Calculated properties

H_i near the a-SiO2/a-InGaZnO4 interface (1.0 Å from interface 1 in a-InGaZnO4, bonded to 1 O for q = +1 and to 2 Ga for q = -1) was studied in TASK (remark: one site in one model; a metastable level in HSE06; the glass itself may hold the carrier; the same calculation in HSE06 missed its lab check), where its ε(0/-1) − E_VBM, a-InGaZnO4 equals 0.73 eV.
missing O atom near the interface of amorphous Al2O3 with amorphous InGaZnO4 (a-InGaZnO4 side of interface 2, d = 6.6 Å) was studied in HSE06 (remark: one site in one model; one charge is only metastable; the glass itself may hold the carrier; includes a wider rearrangement of the stack; a lower structure may be missing; this method missed its lab check), where its ε(+2/+1) − E_VBM, a-InGaZnO4 equals 2.76 eV.